[transition-state theory on r²SCAN+rVV10] hydroxyl-covered hexagonal La₂O₃(0001) (OH coverage 10.0 nm⁻²), reaction O-H* + SiMe3(NMe2) → O-SiMe3* + HNMe2 (SiMe3(NMe2) = (dimethylamino)trimethylsilane), at a gas pressure of 10 Pa, in a 1.20 nm² simulation cell (remark: this method missed its lab check on sticking probabilities; the slab has a lower form; the surface has many forms, and lower ones may exist): log₁₀ of the net reaction rate per surface site (s⁻¹) at 150 °C, side reactions ignored = -6.2, log₁₀ of the net reaction rate per surface site (s⁻¹) at 250 °C, side reactions ignored = -5.6, log₁₀ of the net reaction rate per surface site (s⁻¹) at 350 °C, side reactions ignored = -5.2, log₁₀ of the net reaction rate per surface site (s⁻¹) at 450 °C, side reactions ignored = -4.9
[ωB97M-V//ωB97X-D3(BJ)] gas-phase dissociative electron attachment e⁻ + CuCp(SMe2) → CuCp⁻ + Me2S (remark: not checked against measurements; a structure keeps a stray imaginary mode): thermochemical threshold at 0 K = 0.82 eV
[B3LYP-D4/C-PCM with no outer waters] [Hf(CO₃)(OH)₂(H₂O)₃] in water, pentagonal bipyramidal, singlet, ligand bound by 2 O; ligand, in any protonation state: carbonate: shortest bond length d(Hf–O) between the Hf centre and the ligand = 2.168 Å, longest bond length from Hf to the ligand's O = 2.173 Å, Hf–OH bond length = 2.012 Å, distance from Hf to the nearest coordinated water oxygen = 2.277 Å, length of the longest hafnium–water bond = 2.342 Å
[HSE06 on r²SCAN+rVV10 geometries] (010) 180° domain wall in orthorhombic Pca21 ZrO₂, with the tetragonal pattern reversed and the polar layers in register, which is locally Pbca, strained across the polar axis by 0% along a and +1.5% along b (remark: not checked against measurements): calculated band gap (of a single domain, on the supercell's k-mesh) = 5.52 eV, calculated band gap (with the walls, on the supercell's k-mesh) = 5.40 eV, valence band edge relative to the single-domain value = -0.01 eV, conduction band minimum relative to that of a single domain = -0.13 eV
[DFT (LDA)] TiO₂ (rutile), (111)-oriented film under -1% epitaxial strain, C2/m symmetry, axes of the ideal rutile cell, a ≤ b (remark: the same calculation in PBEsol on the r2SCAN+rVV10 structure missed its lab check): ion-clamped dielectric constant in the a direction = 7.50, optical dielectric constant along the b axis = 7.50, clamped-ion dielectric constant in the c direction = 8.80
[RPBE-D3//r²SCAN+rVV10] BH₃ adsorbate on a fluorinated m-HfO₂(1̄11) slab, 18.3 F atoms/nm², 0.76 intact molecules per nm² (remark: not checked against measurements; the surface is metastable, as it has a lower form): adsorption energy using one-half the total energy of free B₂H₆ as the zero = 0.54 eV
[DFT-HSE06] wurtzite gallium mononitride (P6₃mc, No. 186), N-site vacancy (V_N), charge +2, spin 1/2, about C3v symmetry, nucleus: Ga with 3 N at 1.88 Å, 3.58 Å from the atom with the most spin (remark: this charge is never the stable one): ⁶⁹Ga nuclear quadrupole coupling eQV_zz/h = 93.3 MHz, η_EFG = 0.00, Voronoi spin population of the atom = 0.118 electrons, integrated p spin density inside the atomic PAW sphere = 0.024 electrons, d-projected spin magnetization within the atom's PAW sphere = 0.006 electrons
[r²SCAN+rVV10] Hf-doped rutile TiO₂ (1 Hf replacing Ti in 8 formula units), (101) film coherently strained to SnO₂, space group P1 (remark: not checked against measurements; for one orientation of the dopants): VBM O fraction = 0.96, Ti character of the CBM = 0.96
[PBEsol ΔSCF on r²SCAN+rVV10 geometries] O-covered Mo(110) (0.50 ML, threefold sites, 2×1), Cl atom (bonded to Ti; one of 2 alike) of intact adsorbed TiCl4, adsorbate coverage of 0.89 per nm² (remark: its lab check passed, but had no case like this; partly dissociated, with a bond stretched by over 18%; at best metastable, as a reacted form is lower): Cl 2p3/2 XPS peak position on a Fermi-referenced binding-energy scale calibrated with one measured line = 197.98 eV
[r²SCAN with HSE06 band edges] zinc-blende AlAs (F-43m), interstitial F (remark: a lower state may be missing): highest stable defect charge state = 1 e, lowest stable defect charge state = -1 e
[DFT-r2SCAN] [010](305) symmetric tilt grain boundary in C11b-type WSi₂ (remark: a lower structure may exist): smallest Si-Si interatomic spacing = 2.23 Å, shortest Si–W separation = 2.45 Å, smallest W-W interatomic spacing = 2.99 Å
[DFT-PBEsol] V_Al on the Al-terminated D0_22 Al₃V(101) surface, most stable bulk-truncated termination (remark: the same calculation in r2SCAN missed its lab check on pure metals' adatoms; a lower form of the defect may exist; this ideal face wouldn't be stable in equilibrium): migration barrier parallel to [010] = 0.70 eV, activation energy for diffusion along [010] (formation + migration), stoichiometric crystal at 300 °C = 1.07 eV, migration energy barrier transverse to [010] = 0.96 eV, diffusion activation energy Q = E_f + E_m across [010], stoichiometric crystal at 300 °C = 1.33 eV